r2SCAN+rVV10 run on α-cristobalite SiO2(101) with 4.9 single silanols per nm², band of the O-H stretch of weakly hydrogen-bonded OH bonded to Si (4 modes per cell), 1.6 nm² cell finished: average bond length for the stretching mode = 0.969 Å, longitudinal Cartesian force constant between the bonded atoms = 47.0 eV/Å², hydrogen-to-oxygen distance in the hydrogen bond = 2.29 Å
PBEsol run on β-Si3N4(0001) covered with NH2 (6.0 nm⁻²) and NH (6.0 nm⁻²), band of the N-C stretch of CH3 bonded to N (mixed with the C-C stretch of CH3 bonded to C; the 2nd highest in wavenumber of 3 such; one mode per cell) at the reacting site after the step N-H* + Hf(NEtMe)4 → N-Hf(NEtMe)3* + HNEtMe, computational cell 1.5 nm² in area (remark: the product may have lower forms) finished: average bond length for the stretching mode = 1.447 Å
rev-vdW-DF2 run on clean Si(001)-(2×1) surface, band of the antisymmetric P-H stretch of PH2 bonded to Ge (one mode per cell) at the reacting site after the step PH3(g) → PH2* + H* (at the two atoms of one dimer (bare Ge and bare Ge)), computational cell 2.4 nm² in area (remark: the product may have lower forms) finished: average bond length for the stretching mode = 1.437 Å
rev-vdW-DF2 run on bare Ru(0001) surface, band of the C-C stretch of CH3 bonded to C (mixed with the rock of CH3 bonded to C; skeletal bend at S bonded to C and three Ru; one mode per cell) at the reacting site after the step EtSH → SEt* + H* (EtSH dissociates at a bond to H), computational cell 1.0 nm² in area (remark: the product may have lower forms) finished: average bond length for the stretching mode = 1.516 Å
r2SCAN+rVV10 run on HfO2(-111) (monoclinic, hydroxylated, terminal OH 2.3/nm², bridging OH 2.3/nm²), band of the O-H stretch of OH bonded to two Hf (one mode per cell) at the reacting site after the step OH* + EtSH → SEt* + H2O, computational cell 1.3 nm² in area (remark: the product may have lower forms) finished: average bond length for the stretching mode = 0.963 Å, longitudinal Cartesian force constant between the bonded atoms = 48.9 eV/Å²